{"formula": "gas-phase dissociative ionization e⁻ + SnCl2(NCMe) → SnCl(NCMe)⁺ + Cl + 2 e⁻", "case": "NCMe: acetonitrile", "xc": "r2SCAN-D4//ωB97X-D3(BJ)", "remark": "not checked against measurements", "reaction threshold energy from thermochemistry at 0 K [eV]": 10.03}
{"formula": "AlMe2Cl adsorbed on Mo(110), with half a layer of O in threefold hollows (2×1)", "case": "coverage 0.89 per nm², intact", "xc": "RPA@PBEsol//r2SCAN+rVV10", "remark": "not checked against measurements; counts from the monomer, though the vapour can be largely dimers; at best metastable, as a reacted form is lower in r2SCAN+rVV10", "binding energy to the surface (negative if bound) [eV]": -1.88}
{"formula": "cubic Pt", "sg": "Fm-3m", "case": "manganese replacing platinum at the intrinsic stacking fault on the (111) plane", "xc": "r2SCAN meta-GGA", "remark": "not checked against measurements", "E_seg at the site nearest the fault plane, negative for binding [eV]": 0.012, "ΔE_seg (most favorable site near the fault, negative = segregation favored) [eV]": -0.054}
{"formula": "reaction Ru(Me-amd)2(CO)* → Ru(Me-amd)2* + CO* on Ru/Si-terminated CsCl-type RuSi(110)", "case": "Me-amd: N,N'-dimethylacetamidinate", "xc": "RPBE//rev-vdW-DF2", "remark": "this method puts whole depositions too far uphill", "reaction energy for separately adsorbed reactants and products [eV]": -0.33}